Q: What does HSEsol give for BPH (Cm)?
A: The net spin moment is 0.00 μ_B/atom.

Task: estimate the r²SCAN result for BiS3Cl3 (P-3).
Answer: net spin moment 0.00 μ_B/atom

Q: What does r²SCAN give for Zr6RhGa2 (P-62m)?
A: The net spin moment is 0.00 μ_B/atom.

Q: What does r2SCANh give for MgZn3Se4 (P-43m)?
A: The net spin moment is 0.00 μ_B/atom.